First-principles data

When neutral Vac_P (site 4 of 4) in In7GaP6Sb2 in Cm (32-atom cell, from the pure elements) is calculated with r2SCAN+SOC (remark: doubtful: it includes the strain energy of another functional's geometry), the formation energy is 2.69 eV.
We ran HSE06 on a neutral S vacancy (next to 2 Cu and 2 Rh) in Rh3Cu3S8 in R-3m (28-atom cell, from the pure elements) (remark: doubtful: it includes the strain energy of another functional's geometry) and found that its formation energy is 0.56 eV.